DFT results

ZrSiO4 (I-4m2), (100) surface, 5.6 Å film by DFT (PBE) → IP 6.0 eV
β-silicon nitride, (0001)-oriented surface, film thickness 7.3 Å by PBE+D3(BJ) → IP 5.8 eV